Relaxed structures from a DFT study of Ti substituting for Al at the Σ5 (210)[001] symmetric tilt grain boundary in CsCl-type NiAl

They can include metastable forms and reference structures, such as a clean host or a free molecule. Learned potentials proposed many of the starting structures, and made any amorphous part.

A bicrystal and its third vector (Al87Ni88Ti), relaxed in r2SCAN:
176
Lattice="5.7275 6.4036 0.0009 -5.7275 6.4036 0.001 -0.0002 0.0043 28.8393" pbc="T T T"
Al -2.15 4.391 0.741
Al 0.714 4.389 0.744
Al 3.578 4.387 0.744
Al 0.714 10.793 0.743
Ni -3.581 6.17 1.604
Ni -0.719 6.17 1.604
Ni 2.146 6.168 1.604
Ni 5.009 6.168 1.604
Al 0.714 1.712 1.885
Al -2.15 8.116 1.887
Al 0.714 8.115 1.885
Al 3.578 8.116 1.882
Ni -0.719 3.606 2.632
Ni 2.144 3.606 2.635
Ni -0.716 10.009 2.635
Ni 2.147 10.009 2.633
Al -2.15 5.532 3.386
Al 0.713 5.532 3.384
Al 3.578 5.53 3.383
Al 0.715 11.935 3.384
Ni -0.721 1.107 3.916
Ni -3.583 7.512 3.924
Ni -0.716 7.512 3.923
Ni 2.149 7.51 3.917
Al -2.15 2.986 4.573
Al 0.712 2.984 4.574
Al -2.15 9.386 4.573
Al 0.716 9.388 4.574
Ni -3.582 4.884 5.263
Ni -0.717 4.884 5.263
Ni 2.146 4.881 5.257
Ni -0.718 11.285 5.257
Al -5.016 6.823 5.869
Al -2.15 6.824 5.87
Al 0.717 6.823 5.868
Al 3.578 6.823 5.866
Ni -0.722 2.326 6.477
Ni -3.585 8.728 6.478
Ni -0.714 8.728 6.477
Ni 2.15 8.73 6.478
Al -2.15 4.26 7.168
Al 0.714 4.259 7.168
Al 3.578 4.259 7.163
Al 0.714 10.663 7.168
Ni -3.587 6.197 7.808
Ni -0.712 6.197 7.808
Ni 2.151 6.198 7.807
Ni 5.004 6.198 7.806
Al 0.71 1.719 8.423
Al -2.149 8.123 8.418
Al 0.718 8.122 8.423
Al 3.578 8.124 8.427
Ni -0.717 3.654 9.087
Ni 2.15 3.65 9.073
Ni -0.721 10.054 9.073
Ni 2.146 10.057 9.088
Al -2.149 5.554 9.727
Al 0.724 5.553 9.734
Al 3.578 5.553 9.75
Al 0.704 11.957 9.734
Ni -3.578 7.478 10.343
Ni -0.721 7.478 10.342
Ni -0.725 1.078 10.362
Ni 2.153 7.481 10.362
Al -2.15 2.991 10.976
Al 0.724 3.003 10.964
Al -2.149 9.42 10.973
Al 0.705 9.407 10.964
Ni -3.577 4.876 11.671
Ni -0.722 4.876 11.671
Ni 2.158 4.884 11.725
Ni -0.729 11.288 11.726
Al 0.691 6.826 12.249
Al -4.99 6.826 12.251
Al -2.149 6.826 12.27
Al 3.578 6.818 12.33
Ni -0.702 2.333 12.809
Ni 2.129 8.737 12.81
Ni -3.563 8.751 12.803
Ni -0.734 8.751 12.802
Al -2.15 4.155 13.656
Al 0.707 4.161 13.669
Al 0.721 10.566 13.67
Ti 3.578 4.244 13.847
Ni -3.562 6.084 14.061
Ni -0.736 6.084 14.061
Ni 2.036 6.149 14.068
Ni 5.119 6.149 14.068
Al -0.722 2.022 15.185
Al -3.595 8.43 15.161
Al -0.705 8.43 15.159
Al 2.15 8.426 15.186
Ni -2.15 6.634 16.024
Ni 3.577 6.59 15.967
Ni -4.974 6.651 16.041
Ni 0.675 6.651 16.04
Al -3.567 4.682 16.314
Al -0.733 4.682 16.314
Al 2.1 4.696 16.314
Al -0.673 11.1 16.314
Ni -2.15 9.247 16.984
Ni -2.15 2.771 17.065
Ni 0.697 2.785 17.086
Ni 0.731 9.189 17.086
Al -0.725 0.854 17.794
Al -3.563 7.29 17.816
Al -0.737 7.29 17.815
Al 2.153 7.257 17.795
Ni 0.702 5.296 18.34
Ni 3.578 5.294 18.34
Ni 0.726 11.7 18.34
Ni -2.15 5.295 18.351
Al -0.724 3.412 19.006
Al 2.152 3.417 18.99
Al -0.724 9.821 18.99
Al 2.152 9.816 19.007
Ni 0.715 1.516 19.679
Ni -2.15 7.924 19.708
Ni 0.712 7.919 19.679
Ni 3.578 7.91 19.675
Al -3.58 5.979 20.295
Al -0.72 5.979 20.295
Al 2.145 5.975 20.289
Al 5.01 5.975 20.288
Ni -2.15 4.072 20.913
Ni 0.716 4.073 20.899
Ni 3.578 4.063 20.907
Ni 0.712 10.477 20.899
Al -0.719 2.134 21.589
Al -3.586 8.539 21.597
Al -0.714 8.539 21.596
Al 2.147 8.538 21.59
Ni -5.016 6.599 22.23
Ni -2.15 6.595 22.243
Ni 0.715 6.599 22.229
Ni 3.577 6.594 22.222
Al -3.586 4.675 22.85
Al -0.714 4.675 22.85
Al 2.146 4.676 22.852
Al -0.719 11.08 22.852
Ni -2.15 2.743 23.503
Ni 0.712 2.74 23.511
Ni -2.15 9.142 23.511
Ni 0.715 9.143 23.511
Al -0.722 0.837 24.153
Al -3.585 7.242 24.159
Al -0.715 7.242 24.158
Al 2.149 7.241 24.154
Ni -2.15 5.329 24.784
Ni 0.715 5.327 24.789
Ni 3.577 5.326 24.791
Ni 0.713 11.73 24.789
Al -0.719 3.396 25.384
Al 2.144 3.396 25.387
Al -0.717 9.8 25.387
Al 2.146 9.799 25.385
Ni 0.712 1.507 26.101
Ni -2.15 7.913 26.098
Ni 0.715 7.911 26.101
Ni 3.577 7.912 26.1
Al -3.582 5.969 26.72
Al -0.718 5.97 26.72
Al 2.146 5.968 26.722
Al 5.009 5.968 26.721
Ni -2.15 4.045 27.22
Ni 0.712 4.044 27.223
Ni 3.577 4.042 27.224
Ni 0.716 10.447 27.223
Al -0.72 2.226 28.09
Al -3.583 8.631 28.093
Al -0.717 8.631 28.092
Al 2.147 8.63 28.091
Ni -5.014 6.72 28.495
Ni -2.15 6.723 28.491
Ni 0.714 6.72 28.494
Ni 3.577 6.719 28.493

A bicrystal and its third vector (Al43Ni44Ti), relaxed in r2SCAN:
88
Lattice="5.7275 0 0 2.8638 6.4036 0.0017 0 0.0078 28.8494" pbc="T T T"
Al 3.579 4.396 0.745
Al 6.443 4.396 0.748
Ni 5.01 6.175 1.609
Ni 7.876 6.175 1.609
Al 3.579 1.717 1.89
Al 6.443 1.719 1.889
Ni 2.149 3.611 2.636
Ni 5.009 3.611 2.636
Al 3.579 5.536 3.389
Al 6.443 5.536 3.388
Ni 2.147 1.112 3.925
Ni 5.012 1.112 3.925
Al 3.579 2.988 4.577
Al 6.443 2.99 4.574
Ni 5.011 4.886 5.265
Ni 7.875 4.886 5.264
Al 0.715 0.421 5.872
Al 3.579 0.421 5.872
Ni 2.144 2.326 6.478
Ni 5.014 2.326 6.478
Al 3.579 4.26 7.169
Al 6.443 4.262 7.171
Ni 5.01 6.196 7.813
Ni 7.876 6.196 7.813
Al 3.579 1.721 8.419
Al 6.443 1.719 8.427
Ni 2.149 3.65 9.082
Ni 5.009 3.65 9.082
Al 3.579 5.551 9.742
Al 6.443 5.552 9.747
Ni 2.158 1.084 10.346
Ni 5 1.084 10.346
Al 3.579 3.006 10.986
Al 6.443 3.011 10.978
Ni 5.029 4.875 11.722
Ni 7.857 4.875 11.722
Al 0.715 0.423 12.223
Al 3.579 0.413 12.29
Ni 2.124 2.336 12.819
Ni 5.034 2.336 12.819
Al 3.579 4.166 13.675
Ti 6.443 4.234 13.835
Ni 4.948 6.164 14.063
Ni 7.938 6.164 14.063
Al 2.155 2.056 15.192
Al 5.003 2.057 15.192
Ni 3.579 0.236 15.994
Ni 0.715 0.255 16.051
Al 2.167 4.709 16.331
Al 4.991 4.709 16.331
Ni 6.443 2.847 17.026
Ni 3.579 2.782 17.109
Al 2.147 0.886 17.815
Al 5.011 0.886 17.815
Ni 3.579 5.307 18.354
Ni 6.443 5.318 18.356
Al 2.137 3.431 19.011
Al 5.021 3.431 19.011
Ni 0.715 1.53 19.706
Ni 3.579 1.532 19.689
Al 5.009 5.994 20.304
Al 7.876 5.994 20.304
Ni 3.579 4.089 20.909
Ni 6.443 4.084 20.924
Al 2.148 2.149 21.604
Al 5.01 2.149 21.604
Ni 3.579 0.208 22.238
Ni 0.715 0.206 22.253
Al 2.148 4.69 22.864
Al 5.01 4.69 22.864
Ni 3.579 2.754 23.52
Ni 6.443 2.752 23.522
Al 2.15 0.851 24.17
Al 5.008 0.851 24.17
Ni 3.579 5.342 24.8
Ni 6.443 5.341 24.804
Al 2.148 3.41 25.399
Al 5.01 3.41 25.399
Ni 0.715 1.523 26.111
Ni 3.579 1.521 26.116
Al 5.011 5.982 26.735
Al 7.875 5.982 26.735
Ni 3.579 4.056 27.234
Ni 6.443 4.057 27.238
Al 2.147 2.24 28.105
Al 5.011 2.24 28.105
Ni 0.715 0.331 28.506
Ni 3.579 0.33 28.509

A bicrystal and its third vector (Al21Ni22Ti), relaxed in r2SCAN:
44
Lattice="2.8638 0 0 0 6.4036 0.0006 -0.0002 0.0026 28.8525" pbc="T T T"
Al 0.715 4.406 0.745
Ni 2.147 6.186 1.607
Al 0.715 1.728 1.89
Ni 2.147 3.621 2.633
Al 0.715 5.545 3.386
Ni 2.147 1.12 3.928
Al 0.715 2.996 4.57
Ni 2.147 4.891 5.259
Al 0.715 0.422 5.871
Ni 2.147 2.328 6.47
Al 0.715 4.261 7.163
Ni 2.147 6.189 7.814
Al 0.715 1.716 8.411
Ni 2.147 3.639 9.069
Al 0.715 5.538 9.745
Ni 2.147 1.084 10.327
Al 0.715 3.007 10.983
Ni 2.147 4.849 11.771
Al 0.715 0.414 12.224
Ni 2.146 2.345 12.825
Ti 0.715 4.214 13.858
Ni 2.147 6.199 14.037
Al 2.147 2.047 15.202
Ni 0.715 0.215 16.016
Al 2.147 4.693 16.367
Ni 0.715 2.79 17.064
Al 2.147 0.868 17.815
Ni 0.715 5.304 18.365
Al 2.147 3.412 19.013
Ni 0.715 1.511 19.705
Al 2.147 5.979 20.313
Ni 0.715 4.07 20.917
Al 2.147 2.136 21.607
Ni 0.715 0.194 22.257
Al 2.147 4.676 22.865
Ni 0.715 2.742 23.527
Al 2.147 0.844 24.176
Ni 0.715 5.333 24.801
Al 2.147 3.404 25.402
Ni 0.715 1.519 26.117
Al 2.147 5.98 26.736
Ni 0.715 4.057 27.238
Al 2.147 2.238 28.107
Ni 0.715 0.329 28.509
